Simulation summary

BaSnF6 (Fm-3m) by hybrid DFT (HSE06) (remark: without LO-TO splitting) -> ω_max(Γ) 604 cm^-1
IrCsSe2 (P63/mmc, no. 194), keeping the CsIrS2 lattice by DFT-PBEsol (remark: without LO-TO splitting) -> ω_max(Γ) 256 cm^-1